First-principles data

calcium ruthenium trioxide (CaRuO₃), (001)-oriented film, thickness of about 8 Å, with substitution of the outermost O by S by r²SCAN (remark: doubtful) -> work function 4.6 eV
GaPd₂Mg(110) slab (space group No. 225), 6.5 Å thick by r2SCAN-L (remark: doubtful) -> work function 4.3 eV
GaLa₂Te(001) slab (space group No. 63), 4.4 Å thick by mBEEF -> work function 2.6 eV
Cu₂LaSrAs₂(11-20) slab (space group No. 164), 6.2 Å thick by HSE06 -> work function 3.0 eV